DFT results

According to DFT-HSE06, Na₂VO₂N (C2/c) has a computed E_g^dir of 2.98 eV. At the DFT-PBEsol level, LiMg3InAl (P4mm) shows a room-temperature resistivity of 8.7 μΩ-cm.